W2MoTi3Si3 [I4mm] by DFT-PBEsol → calculated band gap 0.0 eV